Computed values

Within GFN1-xTB (tight binding), monoclinic zirconium trisulphide (space group P2_1/m) (uniaxial strain ∥ [010]: -3%) (remark: doubtful: it relaxed to a cell whose proportions differ from the given one's by over 8%) is found to have a lowest optical phonon at the zone centre (negative if imaginary) of 78.49 cm⁻¹.